Simulation summary

a 180° ferroelectric domain wall lying in the (314̄0) plane of wurtzite GaP (IDB*, kink density 1 per 3.5 cells, wall displacement via kink migration, εxx = εyy = -3% with z along the polar axis) was studied in HSE06 on r2SCAN+rVV10 geometries (remark: not checked against measurements; small changes of the gap are unreliable), where its calculated VBM–CBM gap (of a single domain, on the supercell's k-mesh) equals 1.99 eV, its calculated VBM–CBM gap (with the walls, on the supercell's k-mesh) equals 2.00 eV, its VBM shift relative to a single domain equals -0.03 eV and its ΔEc relative to a single domain equals -0.02 eV. Within HSE06 on r2SCAN+rVV10 geometries, (Sr, Sn)-codoped w-GaN with Sr on 25% and Sn on 25% of cation sites (unstressed, one Ga₂₄Sr₁₂Sn₁₂N₄₈ SQS, uniform polarity inversion across the flat-layer hexagonal state) (remark: a structure has almost no gap, so the k-mesh may be too coarse; an electronic state is unsure) is found to have a calculated VBM–CBM gap (at the transition state) of 0.73 eV. Within DFT-HSE06, Pca2₁ Hf₀.₅Zr₀.₅O₂ with 18.8% Lu on cation sites, compensated by vacancies on 4.69% of O sites (cell and ions relaxed to zero stress, single Hf₁₃Zr₁₃Lu₆O₆₁ SQS cell) (remark: not checked against measurements; the polar phase is strongly distorted) is found to have a calculated VBM–CBM gap (counting any defect levels) of 4.95 eV. Within HSE06 on r2SCAN+rVV10 geometries, Ca/Ta co-doped rocksalt AlN with 33.3% Ca and 16.7% Ta on the cation sites (cell and ions relaxed to zero stress, single Al₂₄Ca₁₆Ta₈N₄₈ SQS cell) (remark: this method missed its lab check) is found to have a calculated VBM–CBM gap (counting any defect levels) of 2.54 eV. layered hexagonal AlN (layers constrained to be planar) with 16.7% of the cations replaced by Y atoms that fill adjacent basal planes one after another (relaxed lattice, Al₄₀Y₈N₄₈ simulation cell) was studied in HSE06 on r2SCAN+rVV10 geometries (remark: this method missed its lab check), where its calculated VBM–CBM gap (counting any defect levels) equals 3.65 eV. rutile-type TiO₂ (epitaxial (110) film with 25% of the strain needed to match IrO₂, P42/mnm symmetry) was studied in HSE06 on r2SCAN+rVV10 geometries (remark: not checked against measurements; its symmetry isn't settled; one mode may be slightly unstable), where its calculated VBM–CBM gap equals 3.38 eV. ZrO₂ with the monoclinic P21/c structure, Zn acceptors on 6.25% of the cation sublattice, O-site vacancies (3.12%) providing charge compensation (cell and ions relaxed to zero stress, single Zr₃₀Zn₂O₆₂ SQS cell) was studied in DFT-HSE06 (remark: not checked against measurements), where its calculated VBM–CBM gap (counting any defect levels) equals 5.07 eV. an (010)-oriented 180° domain boundary in polar orthorhombic HfO₂, space group Pca2_1 (Pbca-like wall (tetragonal pattern reversed, polar layers in register), +2% biaxial strain across the polar axis) was studied in HSE06 on r2SCAN+rVV10 geometries (remark: not checked against measurements), where its calculated VBM–CBM gap (of a single domain, on the supercell's k-mesh) equals 6.11 eV, its calculated VBM–CBM gap (with the walls, on the supercell's k-mesh) equals 5.96 eV, its VBM shift relative to a single domain equals 0.00 eV and its ΔEc relative to a single domain equals -0.15 eV.